| crystal | symmetry | theory | average QTAIM atomic volume of Ca [Å3] | average QTAIM atomic volume of Co [Å3] | average QTAIM atomic volume of As [Å3] |
|---|---|---|---|---|---|
| CaCo4As12 | Im-3 | DFT-r2SCAN | 13.1 | 11.5 | 19.0 |